Computed values

Q: What does PBE-D4 give for the Rh2(fum)2(tetrazine) MOF (H2fum = fumaric acid)?
A: The binding energy of CF4 is 23.0 kJ/mol, the binding energy of NF3 is 19.1 kJ/mol, the LCD is 6.98 Å and the limiting pore diameter is 5.4 Å.